Simulation summary

r²SCAN+rVV10 run on Nd₄O₅Se (P3̄m1) finished: modulus of elasticity in shear = 53 GPa, Young modulus = 140 GPa
r²SCAN run on Nb₅Se₄ (I4/m) finished: modulus of elasticity in shear = 55 GPa, Young modulus = 143 GPa
r²SCAN run on Ba₂SiAs₄ (I4̄2d) finished: modulus of elasticity in shear = 25 GPa, Young modulus = 64 GPa
GGA-PBEsol run on Cu₅Cs₃O₄ (C2/m) finished: modulus of elasticity in shear = 9 GPa, Young modulus = 24 GPa
r²SCAN+D4 run on TaSi₂P₄ (P3̄m1) finished: modulus of elasticity in shear = 39 GPa, Young modulus = 93 GPa
r²SCAN+U run on CuBa₂TeO₆ (Cmc2₁) finished: modulus of elasticity in shear = 52 GPa
r²SCAN run on Cd₂Si₂AsP₃ (C2) finished: modulus of elasticity in shear = 40 GPa, Young modulus = 104 GPa
r²SCAN run on Al₄Ag₆BaGe₂O₁₂ (C2/m) finished: modulus of elasticity in shear = 59 GPa, Young modulus = 154 GPa
r²SCAN run on MnCaB₄ (Cmmm) finished: modulus of elasticity in shear = 181 GPa, Young modulus = 399 GPa
r²SCAN+rVV10 run on Sn3Ta2O6 (P63/mcm) finished: modulus of elasticity in shear = 30 GPa, Young modulus = 82 GPa
r²SCAN run on Rh₄Cu₃O₈ (R3̄m) finished: modulus of elasticity in shear = 41 GPa, Young modulus = 113 GPa
r²SCAN run on L12 Mn₃Sb finished: modulus of elasticity in shear = 43 GPa, Young modulus = 106 GPa